Simulation summary

* Mg$_{2}$(SeO$_{3}$)F$_{2}$ (Pnma, No. 62), Sc atom occupying a Mg lattice site ($\mathrm{Sc_{Mg}}$): HSE06 transition level above valence band (+1/-1) 4.41 eV, transition level below conduction band (+1/-1) 2.40 eV
* Zn3V2O8 (Cmce), V and Zn on each other's sites, charge: 0: r2SCAN energy to exchange two nearby atoms 3.25 eV
* Y$_{3}$ScIn$_{4}$ (P4/mmm, No. 123), In diffusing interstitially, path: the easiest: r2SCAN on a learned potential's paths migration barrier 0.73 eV
* NbSiSb(100) surface (P4/nmm, No. 129), terminated by a half-occupied layer of NbSiSb over NbSiSb: r2SCAN work function 4.47 eV